DFT results

Q: What does MACE-MPA-0 (machine-learned potential) give for KLiO (I4/mmm) (remark: without LO-TO splitting)?
A: The highest phonon wavenumber at q = 0 (without LO–TO splitting) is 798 cm^-1.

Task: estimate the r2SCAN+D3(BJ)-ATM result for At1 H4 N1 (Imm2).
Answer: V/N 16.7 Å^3/atom

Q: What does optB88-vdW give for Ag1 Ca2 Cd1 (P4/mmm)?
A: The V/N is 26.4 Å^3/atom.

Task: estimate the PET-OMat-S (machine-learned potential) result for ZnN6 (C2).
Answer: bulk modulus B0 13 GPa

Q: What does DFT-PBEsol give for Co1 Ni4 Pd1 (P2/m) (remark: doubtful: it relaxed to a cell whose proportions differ from the given one's by over 8%)?
A: The magnetization M is 0.80 μB/atom.

Task: estimate the DFT-HSE06 result for Ag3 Cu1 (P6̄m2) (remark: doubtful).
Answer: Fermi-surface average of vF 14.31 10⁵ m/s

Task: estimate the DFT-r2SCAN result for As1 Nb2 P3 Ta2 (Cm).
Answer: V/N 16.2 Å^3/atom

Task: estimate the PET-OMAD-S (machine-learned potential) result for Cd5 Pb1 S6 (R3).
Answer: formation energy -0.56 eV per atom

Q: What does rMGGAC give for 2H-WTe₂ (+2.4% (0001) biaxial strain, out-of-plane dimension fixed)?
A: The calculated smallest direct gap is 0.922 eV.

Q: What does DFT-r2SCAN give for Al1 O6 W1 Y1 (P312)?
A: The V/N is 11.8 Å^3/atom.

Task: estimate the GLLB-SC result for Se5 Sn1 Zn4 (Imm2).
Answer: calculated band gap 1.73 eV

Q: What does DFT-r2SCAN give for Na1 Te3 V1 (C222₁) (remark: without LO-TO splitting)?
A: The highest phonon wavenumber at q = 0 (without LO–TO splitting) is 297 cm^-1.

Q: What does DFT-PBEsol give for CsNa2LaI6 (R3)?
A: The V/N is 43.8 Å^3/atom.

Q: What does DFT-PBEsol give for Ag2 Ba1 O2 (I4₁/amd)?
A: The highest Γ-point phonon frequency of the simulation cell is 526.4 cm^-1.

Q: What does DFT-HSE06 give for Cu6 Ge1 Li1 (P6̄m2) (at the lattice parameters of PdCu₆Ge)?
A: The density of electronic states g(E) within roughly 0.2 eV on either side of the Fermi level is 0.228 states/eV per atom.

Task: estimate the HISS result for ordered Cd₀.₂₅Hg₀.₇₅Te (R3m) (under 1 GPa pressure).
Answer: calculated band gap 0.61 eV

Q: What does PET-MAD-S 1.6 (machine-learned potential) give for SrCaZn2Cl8 (I-4)?
A: The bulk modulus B0 is 40 GPa.

Task: estimate the DFT-r2SCAN result for FeB-type MnB (Pnma) (+2% (100) biaxial strain, out-of-plane dimension fixed).
Answer: magnetization M 1.05 μB/atom
In experiments on unstrained MnB (Pnma), the saturation moment per atom is 0.96 μB.

Q: What does DFT (LDA) give for Au1 In1 Sn2 (P4/mmm)?
A: The formation energy is 0.02 eV per atom.

Task: estimate the HSEsol result for H1 Nb2 (C2/m).
Answer: lowest optical phonon frequency at Γ (imaginary shown as negative) -416.5 cm^-1

Q: What does DFT-PBEsol give for Mg1 O3 Zr1 (R3̄c)?
A: The bulk modulus B0 is 181 GPa.

Task: estimate the GLLB-SC result for Ca3Al2As4 (C2/c).
Answer: calculated band gap 2.28 eV

Task: estimate the DFT-HSE06 result for Al1 Ca3 O1 (Pm3̄m) ([110] axis strained uniaxially by +1%) (remark: doubtful: the k-mesh, or the interpolation on it, may be too coarse).
Answer: V/N 22.8 Å^3/atom

Task: estimate the DFT-HSE06 result for B19 NbPt ([001] axis strained uniaxially by -0.8%).
Answer: V/N 16.0 Å^3/atom

Q: What does DFT-r2SCAN give for CdGeN2 (I-42d) (+0.8% biaxial strain in the (001) plane)?
A: The lattice strain Δd/d0 of the (001) planes is -1.204 %.

Q: What does r2SCAN+SOC give for AgGaSiSe4 (I-4)?
A: The formation energy is -0.53 eV per atom.

Task: estimate the PET-OMat-S (machine-learned potential) result for La1 Pt1 Si1 (I4₁md).
Answer: lowest optical phonon frequency at Γ (imaginary shown as negative) 65.05 cm^-1

Q: What does DFT-PBEsol give for O3 Sn1 Zn1 (C2/m) (remark: doubtful)?
A: The one-third of the trace of the high-frequency dielectric tensor is 4.848, the mean phonon thermal conductivity κph at a temperature of 300 K is 11.27 W/(m K), the isotropic average of the lattice thermal conductivity tensor at 300 K in the absence of isotopic disorder is 11.50 W/(m K) and the directionally averaged long-wavelength refractive index is 2.202.

Task: estimate the PET-OMat-S (machine-learned potential) result for Au1 Ni1 Te1 (F4̄3m).
Answer: V/N 19.5 Å^3/atom

Task: estimate the DFT-HSE06 result for Nb1 Pt3 (Pm3̄m) (at the lattice parameters of NbCo₃).
Answer: density of electronic states g(E) within roughly 0.2 eV on either side of the Fermi level 0.728 states/eV per atom and Fermi-surface average of vF 4.559 10⁵ m/s

Q: What does DD-r2SCANH give for Cd3HgTe4 (R3m)?
A: The calculated smallest direct gap is 1.032 eV.
In the lab, Cd0.75Hg0.25Te (alloy, F-43m) shows an optical gap of 1.15 eV (film, electrodeposited as x = 0.72, annealed at 300 C with Hg loss, optical absorption).

Q: What does r2SCAN+D3(BJ)-ATM give for Ba2 Bi2 S5 (C2/m) (remark: doubtful: it includes the strain energy of another functional's geometry)?
A: The formation energy is -1.36 eV per atom.